At the DD-r²SCAN level, Sc on Hf's site next to interstitial H in monoclinic HfO2 (space group P21/c) (net spin 1 μB at charge +1 and 0 μB at charge 0) (remark: from an extrapolated curve; such values missed their lab check) shows a structural relaxation energy of the q = +1 state from the atomic positions of the q = 0 state of 1.08 eV and a Huang–Rhys factor on the q = +1 potential energy surface, starting from the q = 0 structure of 34. At the r2SCAN level, the W interstitial in 4H-SiC (space group P6_3mc) (net spin 1 μB at charge +1 and 0 μB at charge 0) (remark: such values missed their lab check) shows a structural relaxation energy of the q = +1 state from the atomic positions of the q = 0 state of 0.41 eV, a Huang–Rhys factor on the q = +1 potential energy surface, starting from the q = 0 structure of 9.5, an effective vibrational energy ħΩ of the charge +1 state along the +1/0 configuration coordinate of 37 meV, a structural relaxation energy of the q = 0 state from the atomic positions of the q = +1 state of 0.39 eV, a Huang–Rhys factor on the q = 0 potential energy surface, starting from the q = +1 structure of 7.8 and an effective vibrational energy ħΩ of the charge 0 state along the +1/0 configuration coordinate of 42 meV.